DFT results

## BaLaPt2 (R-3m)
r²SCAN results
R(450 nm): 40 %
R(550 nm): 34 %
R(633 nm): 40 %
R(650 nm): 43 %